Computed values

| Formula | System | Method | Remark | +1/0 trap level above the Si0.75Ge0.25 valence band edge [eV] |
|---|---|---|---|---|
| N on Si's site with added H near the interface of SiO2 on Si0.75Ge0.25(001) strained to Si | at a depth of 8.1 Å in the Si0.75Ge0.25 from interface 1 | r²SCAN | one site in one model; one charge is only metastable; the passivant doesn't stay bonded at the defect; the same calculation in HSE06 missed its lab check | -0.58 |